DFT results

[PET-OMat-S (machine-learned potential)] LaRh5 (space group P6/mmm): ΔH_f = -0.30 eV per atom
[PET-MAD-S 1.6 (machine-learned potential)] WSn2ReS8 (space group P3m1) (remark: doubtful: it includes the strain energy of another functional's geometry): ΔH_f = -0.33 eV per atom
[PBE] cubic ordered Ba0.5Sr0.5F2 (space group Fd-3m): ΔH_f = -3.89 eV per atom
[rVV10] monoclinic B4N3Sb (space group C2/m): ΔH_f = -0.67 eV per atom
[TPSS] rhombohedral ScGaO3 (space group R-3) (remark: doubtful: it includes the strain energy of another functional's geometry): ΔH_f = -2.73 eV per atom
[PBEsol] Ti2N2O (space group Cmc21): ΔH_f = -2.07 eV per atom
[PBE+U] NaNiVF6 (space group P42nm): ΔH_f = -2.90 eV per atom
[PBE] cubic Ta3MnGa2C (space group Fd-3m): ΔH_f = -0.44 eV per atom